Task: estimate the DFT-r2SCAN result for an interstitial Li atom next to a substitutional Cu impurity at the Zn site in ZnO (charge +1, C1 symmetry, atom: the defect's Li, with 3 O, 1 Cu and 5 Zn as neighbours).
Answer: Einstein frequency along the stiffest axis (all other atoms fixed) 520 cm-1, Einstein-oscillator wavenumber ν̃_E for one atom vibrating along its second-stiffest axis in an otherwise rigid lattice 436 cm-1 and Einstein wavenumber along the softest principal axis (all other atoms fixed) 376 cm-1

Q: What does DFT-r2SCAN give for Sn on Ge's site next to interstitial F in diamond-cubic Ge [Fd-3m] (at the measured lattice, charge +1, C1 but nearly Cs symmetry, atom: the defect's F, with 1 Ge and 1 Sn as neighbours)?
A: The Einstein frequency along the stiffest axis (all other atoms fixed) is 498 cm-1, the Einstein-oscillator wavenumber ν̃_E for one atom vibrating along its second-stiffest axis in an otherwise rigid lattice is 226 cm-1 and the Einstein wavenumber along the softest principal axis (all other atoms fixed) is 101 cm-1.

Q: What does DFT-r2SCAN give for a substitutional W impurity at the Mo site next to a substitutional C impurity at the S site in molybdenite (MoS₂) [P6₃/mmc] (2H polytype, at the measured lattice, charge -1, Cs symmetry, atom: the defect's C, with 1 W and 2 Mo as neighbours)?
A: The Einstein frequency along the stiffest axis (all other atoms fixed) is 609 cm-1, the Einstein-oscillator wavenumber ν̃_E for one atom vibrating along its second-stiffest axis in an otherwise rigid lattice is 571 cm-1 and the Einstein wavenumber along the softest principal axis (all other atoms fixed) is 565 cm-1.

Q: What does DFT-r2SCAN give for a substitutional O impurity at the Se site next to a substitutional Nb impurity at the W site in 2H-WSe₂ [P6₃/mmc] (2H polytype, at the measured lattice, charge -1, Cs symmetry, atom: the defect's O, with 2 W and 1 Nb as neighbours)?
A: The Einstein frequency along the stiffest axis (all other atoms fixed) is 508 cm-1, the Einstein-oscillator wavenumber ν̃_E for one atom vibrating along its second-stiffest axis in an otherwise rigid lattice is 483 cm-1 and the Einstein wavenumber along the softest principal axis (all other atoms fixed) is 459 cm-1.

Task: estimate the DFT-r2SCAN result for a substitutional S impurity at the C site next to a substitutional Ga impurity at the Si site in 4H-SiC [P6₃mc] (4H polytype, charge +1, Cs symmetry, atom: the defect's S, with 3 Si and 1 Ga as neighbours).
Answer: Einstein frequency along the stiffest axis (all other atoms fixed) 428 cm-1, Einstein-oscillator wavenumber ν̃_E for one atom vibrating along its second-stiffest axis in an otherwise rigid lattice 426 cm-1 and Einstein wavenumber along the softest principal axis (all other atoms fixed) 406 cm-1

Task: estimate the DFT-r2SCAN result for N on O's site next to N on O's site in HfO2 [Pca21] (charge +1, at a 3-fold site of O, C1 symmetry, atom: one of the defect's two N, with 1 N, 2 Hf and 1 O as neighbours).
Answer: Einstein frequency along the stiffest axis (all other atoms fixed) 819 cm-1, Einstein-oscillator wavenumber ν̃_E for one atom vibrating along its second-stiffest axis in an otherwise rigid lattice 681 cm-1 and Einstein wavenumber along the softest principal axis (all other atoms fixed) 351 cm-1

Task: estimate the DFT-r2SCAN result for Be on Ga's site next to a vacancy of As in CuAu-I ordered InGaAs2 [P-4m2] (In and Ga in alternate (001) planes (the real alloy is mostly random), charge 0, Cs symmetry, atom: the defect's Be, with 3 As as neighbours).
Answer: Einstein frequency along the stiffest axis (all other atoms fixed) 517 cm-1, Einstein-oscillator wavenumber ν̃_E for one atom vibrating along its second-stiffest axis in an otherwise rigid lattice 503 cm-1 and Einstein wavenumber along the softest principal axis (all other atoms fixed) 287 cm-1

Q: What does DFT-HSE06 give for a substitutional O impurity at the N site next to a substitutional O impurity at the N site in h-BN [P6₃/mmc] (at the measured lattice, charge -1, C1 symmetry, atom: the defect's O with the shorter distance to its nearest B, with 2 B as neighbours)?
A: The Einstein frequency along the stiffest axis (all other atoms fixed) is 975 cm-1.

Q: What does DFT-r2SCAN give for an interstitial H atom next to a substitutional N impurity at the O site in theta-Al₂O₃ [C2/m] (charge 0, at a 3-fold site of O, Cs symmetry, atom: the defect's N, with 1 H and 3 Al as neighbours)?
A: The Einstein frequency along the stiffest axis (all other atoms fixed) is 994 cm-1, the Einstein-oscillator wavenumber ν̃_E for one atom vibrating along its second-stiffest axis in an otherwise rigid lattice is 784 cm-1 and the Einstein wavenumber along the softest principal axis (all other atoms fixed) is 594 cm-1.

Task: estimate the DFT-r2SCAN result for an interstitial Be atom next to a substitutional Fe impurity at the Ga site in GaN (charge +2, Cs symmetry, atom: the defect's Be, with 3 N and 6 Ga as neighbours).
Answer: Einstein frequency along the stiffest axis (all other atoms fixed) 749 cm-1, Einstein-oscillator wavenumber ν̃_E for one atom vibrating along its second-stiffest axis in an otherwise rigid lattice 720 cm-1 and Einstein wavenumber along the softest principal axis (all other atoms fixed) 498 cm-1

Q: What does DFT-r2SCAN give for Mg on Sc's site next to N on O's site in cubic Sc2O3 [Ia-3] (charge +1, C1 symmetry, atom: the defect's N, with 1 O, 1 Mg and 2 Sc as neighbours)?
A: The Einstein frequency along the stiffest axis (all other atoms fixed) is 746 cm-1, the Einstein-oscillator wavenumber ν̃_E for one atom vibrating along its second-stiffest axis in an otherwise rigid lattice is 383 cm-1 and the Einstein wavenumber along the softest principal axis (all other atoms fixed) is 320 cm-1.

Task: estimate the DFT-r2SCAN result for a substitutional Sc impurity at the Hf site next to a substitutional N impurity at the O site in HfZrO₄ [Pc] (polar orthorhombic phase, Hf and Zr in alternate (001) planes, charge +3, at a 3-fold site of O, C1 symmetry, atom: the defect's N, with 2 O, 1 Sc and 1 Hf as neighbours).
Answer: Einstein frequency along the stiffest axis (all other atoms fixed) 919 cm-1, Einstein-oscillator wavenumber ν̃_E for one atom vibrating along its second-stiffest axis in an otherwise rigid lattice 724 cm-1 and Einstein wavenumber along the softest principal axis (all other atoms fixed) 411 cm-1